DFT results

1. Ru(C2H5)Cp(CO)2 adsorbed on Ru(10-15): rev-vdW-DF2 shortest bond between an Ru atom of the adsorbate and an Ru atom of the surface 2.56 Å, shortest C–Ru bond length between adsorbate and surface 2.05 Å, shortest O–Ru bond length between adsorbate and surface 2.08 Å, longest Ru-C bond length in the adsorbate 2.21 Å, longest C-C bond length in the adsorbate 1.52 Å, longest C-O bond length in the adsorbate 1.27 Å